{"formula": "orthorhombic CsUAuTe3", "sg": "Cmcm, orthorhombic", "xc": "HSE06", "remark": "doubtful: it includes the strain energy of another functional's geometry", "E_form [eV/atom]": -1.09}
{"formula": "KAg2BiCl6", "sg": "R-3", "xc": "r2SCAN", "E_form [eV/atom]": -1.18}
{"formula": "Mg3PtAu2", "sg": "P4/mmm", "xc": "r2SCAN", "E_form [eV/atom]": -0.72}
{"formula": "CuSnZn2O4", "sg": "Imm2", "xc": "r²SCAN+D3(BJ)", "remark": "doubtful: it includes the strain energy of another functional's geometry", "E_form [eV/atom]": -1.06}
{"formula": "CdHgSe2", "sg": "Imma", "xc": "r²SCAN+SOC", "remark": "doubtful: it includes the strain energy of another functional's geometry", "E_form [eV/atom]": -0.39}
{"formula": "tetragonal Ba4SnF10", "sg": "I4/m, tetragonal", "xc": "SCAN", "remark": "doubtful: it includes the strain energy of another functional's geometry", "E_form [eV/atom]": -3.82}
{"formula": "hexagonal HfPdNiAl", "sg": "P-6m2, hexagonal", "xc": "optB88-vdW", "remark": "doubtful: it includes the strain energy of another functional's geometry", "E_form [eV/atom]": -0.71}
{"formula": "ScCoC2", "sg": "Amm2", "xc": "MACE-MPA-0 (machine-learned potential)", "E_form [eV/atom]": -0.38}